Simulation summary

Formula & Space group & System & Theory & Remark & Result \\
\hline
a-In–Ga–Zn–O with cation ratio In:Ga:Zn = 1:3:2 & - & Ga atom (bonded to 4 O; 2.80 Å from the defect) at interstitial H (charge -1; as H on metal; nearest metals Zn at 1.8 Å, In at 2.0 Å, Zn at 2.6 Å, Ga at 2.8 Å and Ga at 2.9 Å) & r²SCAN & not checked against measurements; a learned potential made the glass; usually not the lowest form at this charge; without the cell's charged background, about 0.2 eV higher per unit of positive charge; with the core hole its sign may differ & ΔE$_{B}$(Ga 1s, initial state) with respect to the pristine-film Ga average -0.37 eV; initial-state Ga 1s core-level binding energy shift relative to the same atom in the defect-free structure -0.16 eV \\
cubic ordered Mg$_{0.25}$Zn$_{0.75}$Se & P$\bar{4}$3m, #215 & Ru at an interstitial site (Ru$_{i}$), ordered alloy & r²SCAN & - & Bader charge of the Ru atom in charge state +2 0.35 e; Bader charge of the Ru atom in charge state +1 0.17 e; Bader charge of the Ru atom in charge state 0 -0.01 e \\
beta-gallium sesquioxide & C2/m, #12 & pair made of Li incorporated on the Ga sublattice and an O vacancy (Li$_{Ga}$–V$_{O}$), charge -1, spin 1/2, on the O site with 3 Ga at a mean 1.91 Å and the Ga site with 6 O at a mean 2.00 Å, about C1 symmetry, nucleus: O with 3 Ga at 1.83 to 1.95 Å, 3.26 Å from the atom with the most spin & r²SCAN on HSE06 geometries & this charge is never the stable one & ¹⁷O quadrupolar coupling constant C$_{Q}$ 4.90 MHz; net unpaired spin inside the atomic Voronoi polyhedron 0.026 electrons \\
equilibrium [Sb(OH)$_{6}$]⁻ + C$_{3}$H$_{4}$O$_{4}$ ⇌ [Sb(C$_{3}$H$_{2}$O$_{4}$)(OH)$_{4}$]⁻ + 2 H$_{2}$O in aqueous solution & - & ligand, in any protonation state: malonate & DLPNO-CCSD(T)/CBS//B3LYP-D4 plus ωB97M-V/SMD solvation with no outer waters & not checked against measurements, and ωB97M-V/SMD's mean absolute error on binding constants is 9.3 log units & log K$_{eq}$ at 25 °C 6.1 \\
amorphous-phase In$_{2}$O$_{3}$ & - & In atom (with a share of the trapped electrons; neighbours O at 2.06, 2.15, 2.28 and 2.52 Å; nearest metal In at 2.83 Å; 3.98 Å from the defect) at interstitial H (charge -1; as a hydroxyl; nearest metals In at 2.6 Å, In at 2.7 Å, In at 2.9 Å, In at 3.2 Å and In at 3.2 Å) & LAK on r²SCAN geometries & such values missed their lab check, which had only other elements; a learned potential made the glass; metals trap two of the electrons, and in HSE06 such forms are almost never as stable as charge +1; includes a lasting rearrangement of the glass & ¹¹⁵In nuclear quadrupole coupling constant (C_Q) 310 MHz; η$_{Q}$ 0.68 \\
cubic AlMo$_{3}$ & Pm$\bar{3}$n, #223 & Ge dissolved, element-rich limits at μ$_{i}$ = μ$_{i}$(pure element) or where a vacancy formation energy reaches zero, other compounds neglected & PBEsol on r²SCAN geometries & the same calculation in r2SCAN missed its lab check; this route is in doubt & Mo-rich equilibrium activation enthalpy of diffusion via V_Mo, with its most stable site as the zero of energy 7.45 eV; equilibrium E$_{a}$ for Mo-vacancy-assisted diffusion from the ground-state site, Al-rich 5.86 eV \\
Nb segregant at the Ti-terminated Cu(111)/TiN(111) coincidence interface & - & most stable interstitial site, one solute atom per 0.66 nm², matched at 4:3 surface cells, rotated by 30°, TiN strained by -2.4% and -2.4% & r²SCAN & not checked against measurements; an idealized interface, with no sites tried inside the TiN & E$_{seg}$ relative to a substitutional site in bulk Cu (negative if bound) 0.84 eV \\
SiH$_{2}$I adsorbed on the silicon-terminated (112) face of tetragonal WSi$_{2}$ already covered with 12.9 oxygen atoms per square nanometer & - & 1.24 nm² of surface per periodic cell & rev-vdW-DF2 & this method missed its lab check on clean surfaces; the surface itself rearranges; may include a further rebuilding of the surface & E$_{f}$ [SiH$_{4}$(g)/HI(g)/H$_{2}$(g) reference] -1.16 eV \\
Ni-terminated δ-Ni$_{2}$Si(100) with Pd substituted for one first-layer Ni atom & - & shortest axis b, longest axis c & rev-vdW-DF2 & this method missed its lab check on pure metals; the clean slab may be magnetic & ΔE for host + Pd(s) → host with Pd replacing one Ni + Ni(s, ferromagnetic) -0.39 eV \\
hafnon (hafnium(IV) silicate) & - & pair made of F incorporated on the O sublattice and La incorporated on the Hf sublattice (F$_{O}$–La$_{Hf}$), charge state -1, total spin 1/2, point group approx. Cs & HSE06 & this charge is never the stable one & integrated spin density summed over all F sites 0.00 electrons; integrated spin density summed over all Hf sites 0.06 electrons; integrated spin density summed over all La sites 0.00 electrons; integrated spin density summed over all O sites 0.41 electrons; integrated spin density summed over all Si sites 0.54 electrons \\
wurtzite aluminium nitride & P6$_{3}$mc, #186 & Cd incorporated on the Al sublattice (Cd$_{Al}$), charge +1, spin 1, about C1 symmetry, nucleus: Al with 4 N at 1.87 to 1.89 Å, 1.89 Å from the atom with the most spin, the higher in isotropic coupling's size of 2 such & DD-PBE0 on HSE06 geometries & the isotropic part lacks core polarization & ²⁷Al isotropic hyperfine coupling constant -14.4 MHz; ²⁷Al anisotropic hyperfine constant b (A∥ = a + 2b) 0.69 MHz \\
α-quartz SiO2 & P3221 & Bi on Si's site, charge 0, spin 1/2, about C1 symmetry, nucleus: O with 1 Si at 1.62 Å and 1 Bi at 2.11 Å, with the most spin & DD-PBE0 on HSE06 geometries & - & a$_{iso}$(¹⁷O) -91.9 MHz; anisotropic part b of the ¹⁷O hyperfine interaction (A∥ = a$_{iso}$ + 2b) -55.7 MHz; net unpaired spin inside the atomic Voronoi polyhedron 0.313 electrons \\
RuAl/Hf$_{0.5}$Zr$_{0.5}$O$_{2}$/RuAl capacitor (polar Pca2_1 (001) film, (110) electrodes, short-circuited) & - & 8 cation planes thick, ordered alloy, CsCl-type RuAl strained to fit the film, abrupt single-domain model, polarization counted from cubic fluorite, with 1/2 O removed for each outermost cation at its top interface, polarized toward the top interface & PBEsol on r²SCAN+rVV10 geometries & the same calculation in HSE06 missed its lab check & φ$_{Bn}$ at the interface where P points from the electrode into the film 1.43 eV; Φ$_{n}$ (P pointing toward the interface) 1.40 eV; p-type SBH (polarization away from the interface) 2.63 eV; hole barrier height for polarization directed toward the interface 2.66 eV \\
4H-carborundum & P6$_{3}$mc, #186 & pair made of Cl incorporated on the C sublattice and Ga incorporated on the Si sublattice (Cl$_{C}$–Ga$_{Si}$), 4H polytype, charge +2, on the C site with 4 Si at 1.89 Å and the Si site with 4 C at 1.89 to 1.90 Å, atom: Cl with 3 Si at 2.25 to 2.32 Å and 1 Ga at 2.37 Å, part of the defect & r²SCAN ΔSCF & such values missed their lab check, which had only other elements & Cl 2p BE shift referenced to the chlorine-on-carbon defect with charge +3 -0.55 eV; initial-state component of the Cl 2p XPS chemical shift, referenced to chlorine substituting for carbon in the +3 charge state -0.60 eV; final-state contribution to the Cl 2p core-level shift relative to Cl on the C site in charge state +3 0.05 eV \\
amorphous In-Ga-Zn oxide (In:Ga:Zn = 1:2:1) & - & interstitial H (charge 0; as H on metal; nearest metals Zn at 1.6 Å, Ga at 2.6 Å, Zn at 3.2 Å, Ga at 3.4 Å and In at 3.4 Å) & HSE06 & not checked against measurements; a learned potential made the glass; the structure isn't a minimum in HSE06 & E(q) − ½[E(q−1) + E(q+1)], positive when this form is never stable, hydride only at -1 2.12 eV \\
interfacial diffusion of Ag at the Ru(0001)/TiN(111) coincidence interface with Ti-terminated TiN & - & commensurate 16:13 interface supercell, rotated 13.9°, TiN strained 0.3%/0.3% & PBEsol & the same calculation in r2SCAN missed its lab check; an idealized interface & solute segregation energy from the preferred site in bulk ruthenium (negative for binding) -0.79 eV \\
2H-moly disulfide & P6$_{3}$/mmc, #194 & Re incorporated on the Mo sublattice (Re$_{Mo}$), net spin moment: 0 μB for charge +1, 1 μB for charge 0 & r²SCAN & such barriers missed their lab check, and real ones can be far lower & height of the crossing point above the initial-state minimum in the configuration coordinate diagram, hole capture at q = 0 0.37 eV \\
reaction Ir(MeCp)(chd)* → Ir(cyclo[CH2CHCHCHCHCH])(MeCp)* + H* on Ir(211) precovered with 7.7 O per nm² & - & 1.82 nm² cell, chd: 1,3-cyclohexadiene & harmonic transition-state theory on rev-vdW-DF2 & this method missed its lab check on clean surfaces' barriers; the barrier may be far too high, as the path may not begin at the reactant's lowest pose; may be too fast, as any rise to the separated fragments isn't counted & log10 of the reactive sticking coefficient at 300 °C, neglecting site blocking by the layer 0.0 \\
gas-phase ion-pair formation e⁻ + CrO2H(NMe2) → CrO2H⁻ + NMe2⁺ (rearranged) + e⁻ & - & - & CCSD(T)//ωB97X-D3(BJ) & not checked against measurements; some of this molecule's thresholds have a large triples correction & thermodynamic threshold energy at 0 K 6.63 eV \\
gaseous Mg(vinyl)Cl & - & name: chloro(vinyl)magnesium & binary-encounter-Bethe (BEB) theory on G0W0 levels//ωB97X-D3(BJ) & this method missed its lab check & peak total electron-impact ionisation cross-section 11.7 Å² \\
rearranged form of fluorinated hexagonal La2O3(0001), with F, after replacing 0.8 O per nm² by 2 F each & - & removal of one surface atom as LaF3(g), 1.20 nm² cell & rev-vdW-DF2//r²SCAN+rVV10 & not checked against measurements; an upper bound & E$_{removal}$ (easiest site found, any ligands from the surface) 5.78 eV \\
cubic SrTiO3 (Pm-3m) with W on 6.25% of the Ti sites (1.0×10²¹ cm⁻³) & - & periodic array of neutral dopants, at the undoped r2SCAN lattice, no spin-orbit coupling & r²SCAN & the same calculation in HSE06 missed its lab check & height of the Fermi level above the valence band top 2.620 eV; conduction-electron optical mass m$_{opt}$ 0.767 m0; bare free-carrier plasmon energy 1.94 eV \\
amorphous indium-zinc oxide (2:1 In:Zn) & - & O atom (bonded to 4 In at 2.07 to 2.29 Å), defect-free, melt-quenched sample 3 & LAK on r²SCAN geometries & such values missed their lab check; a learned potential made the glass & C_Q(¹⁷O) -2.23 MHz \\
monoclinic zirconium(IV) oxide & P2$_{1}$/c, #14 & Si incorporated on the Zr sublattice (Si$_{Zr}$), charge -1, C1 symmetry, atom: the defect's Si, with 3 O as neighbours & r²SCAN & - & maximum eigenvalue of the atom's 3×3 on-site Hessian block (all other atoms frozen) 34.0 eV/Å²; on-site force constant along the intermediate principal axis (all other atoms fixed) 25.7 eV/Å²; on-site force constant along the softest direction (all other atoms fixed) 20.4 eV/Å² \\